Simulation summary

At the r2SCAN+rVV10 on rescaled rev-vdW-DF2 geometries level, Ru_Si in ScSi(010) (Sc-terminated, site depth 2.1 Å) (c < a < b setting) (remark: the same calculation in rev-vdW-DF2 missed its lab check on pure metals; run without spin, though it may be magnetic) shows a substitutional formation energy E_form (Ru supplied by solid ruthenium, Si removed to solid silicon) of 1.19 eV.
At the rev-vdW-DF2 level, TiN(100) with one Ti at 4.2 Å depth replaced by Ni (remark: this method missed its lab check on pure metals) shows an energy change on replacing one Ti with Ni (solid Ti and ferromagnetic solid Ni reservoirs) of 4.53 eV.
At the r2SCAN+rVV10 on rescaled rev-vdW-DF2 geometries level, Ag substituted for one Si atom 5.4 Å below the Si-terminated C49-TiSi₂(021) surface (axes labelled so that a < c < b) (remark: the same calculation in rev-vdW-DF2 missed its lab check on pure metals; the real surface would probably be partly covered by its own adatoms) shows a substitutional formation energy E_form (Ag supplied by solid silver, Si removed to solid silicon) of 1.74 eV.
According to RPBE on r2SCAN geometries, amorphous NbN with one Nb atom replaced by Bi (sample mean, one value per site) (remark: not checked against measurements; a learned potential made the glass) has a substitutional defect formation energy (bulk Bi and bulk Nb reservoirs) of 4.53 eV.
According to PBEsol on r2SCAN geometries, amorphous Ta₅₀N₃₂O₁₈ with one Ta atom replaced by B (sample mean, one value per site) (remark: not checked against measurements; a learned potential made the glass) has a substitutional defect formation energy (bulk B and bulk Ta reservoirs) of 1.53 eV.
At the RPBE on rescaled rev-vdW-DF2 geometries level, one Ir atom filling a single Ru vacancy 2.1 Å beneath the Al/Ru-terminated (110) facet of RuAl (remark: the same calculation in rev-vdW-DF2 missed its lab check on pure metals) shows a substitutional formation energy E_form (Ir supplied by solid iridium, Ru removed to solid ruthenium) of -0.76 eV and a ΔE_seg (this site minus the equivalent site at 4.2 Å depth) of 0.07 eV.
According to r2SCAN meta-GGA, Sb on Zr's site in amorphous Zr41Si11N48 (mean over sites) (remark: not checked against measurements; a learned potential made the glass) has a substitutional defect formation energy (bulk Sb and bulk Zr reservoirs) of 4.66 eV.
According to PBEsol on r2SCAN geometries, Bi on Ni's site in amorphous Ni50Ta50 (mean over sites) (remark: not checked against measurements; a learned potential made the glass; only 2 sites gave a value) has a substitutional defect formation energy (bulk Bi and bulk Ni reservoirs) of 2.42 eV.
According to RPBE on r2SCAN geometries, amorphous Cu₅₀Zr₅₀ with one Zr atom replaced by Mg (sample mean, one value per site) (remark: not checked against measurements; a learned potential made the glass; only 1 site gave a value) has a substitutional defect formation energy (bulk Mg and bulk Zr reservoirs) of 0.11 eV.
At the RPBE on rescaled rev-vdW-DF2 geometries level, H_Ir in IrSi(011) (Si-terminated, site depth 0.6 Å) (cell axes b < a < c, H displaced to one side of the vacancy, counting the cost of forming it) (remark: the same calculation in rev-vdW-DF2 missed its lab check on pure metals; metastable, as the impurity lies lower away from the site) shows a ΔE_sub for H replacing Ir, gas-phase ½ H₂ and solid Ir references of 1.86 eV and a ΔE_seg (this site minus the equivalent site at 3.5 Å depth) of 0.24 eV.
At the r2SCAN+rVV10 on rescaled rev-vdW-DF2 geometries level, a single Ru-for-Mo substitution 2.3 Å deep in the Mo/Si-terminated (110) slab of tetragonal MoSi₂ (remark: the same calculation in rev-vdW-DF2 missed its lab check on pure metals) shows a substitutional formation energy E_form (Ru supplied by solid ruthenium, Mo removed to solid molybdenum) of 0.16 eV and a ΔE_seg (this site minus the equivalent site at 4.6 Å depth) of -0.25 eV.
At the r2SCAN+rVV10 on rescaled rev-vdW-DF2 geometries level, Rh in place of one Si atom 5.0 Å below the Ni/Si-terminated NiSi(010) surface (axes b < a < c) (remark: the same calculation in rev-vdW-DF2 missed its lab check on pure metals) shows a substitutional formation energy E_form (Rh supplied by solid rhodium, Si removed to solid silicon) of 2.01 eV.
At the r2SCAN+rVV10 on rescaled rev-vdW-DF2 geometries level, Ag substituting for one Ti atom at a depth of 4.5 Å in Ti(0001) (remark: the same calculation in rev-vdW-DF2 missed its lab check on pure metals; magnetic, but relaxed without spin) shows a substitutional formation energy E_form (Ag supplied by solid silver, Ti removed to solid titanium) of 0.27 eV.
At the RPBE on r2SCAN geometries level, Au on Nb's site in amorphous NbN (mean over sites) (remark: not checked against measurements; a learned potential made the glass) shows a substitutional defect formation energy (bulk Au and bulk Nb reservoirs) of 2.91 eV.
According to rev-vdW-DF2, Nb substituting for one Pd atom at a depth of 3.9 Å in Pd(100) (remark: this method missed its lab check on pure metals) has a substitutional formation energy E_form (Nb supplied by solid niobium, Pd removed to solid palladium) of -2.87 eV.
At the PBEsol on r2SCAN geometries level, amorphous Ru₈₀P₂₀ with one Ru atom replaced by Si (sample mean, one value per site) (remark: not checked against measurements; a learned potential made the glass) shows a substitutional defect formation energy (bulk Si and bulk Ru reservoirs) of -1.26 eV.